First-principles data

cubic cobalt disilicide (space group Fm$\bar{3}$m), Mg on Si's site near Si on Co's site; DFT-r2SCAN; off-site displacement of Mg relative to the nearest Si site of the defect-free lattice 0.09 Å